Calculated properties

Ca2SCl2 (space group P-3m1)
functional: r2SCAN+rVV10
harmonic average of the effective mass of holes over crystal directions: 1.016 m_e